Simulation summary

Q: What does RPBE on rescaled r2SCAN geometries give for a pair of substitutional Ta and Cl atoms on the Cu sublattice of Cu (space group Fm-3m) (supercell of 108 sites, pair distance 2.48 Å, ideal sites 2.53 Å apart, 4 shared host neighbours) (remark: the same calculation in r2SCAN missed its lab check on indium's pairs in Cu and Ag; the interaction reaches far, so further shells and periodic images may matter)?
A: The binding energy E_b (positive values indicate an attractive interaction) is 0.039 eV.